Simulation summary

At the HSE06 level, a vacancy on the C site near the SiO2-on-4H-SiC(11-20) interface (0.7 Å inside the 4H-SiC as measured from interface 1, site with 4 bonds to Si) (remark: one site in one model; includes a wider rearrangement of the stack; this method missed its lab check) shows a -1/-2 trap level above the valence band edge of 4H-SiC of 2.96 eV, an E_C − E(-1/-2) for 4H-SiC of 0.17 eV, a trap energy E_T − E_V for the -1/-2 transition, with respect to the a-SiO2 valence band of 5.37 eV and a thermodynamic transition level (-1/-2), energy below the conduction band minimum of amorphous SiO2 of 2.11 eV.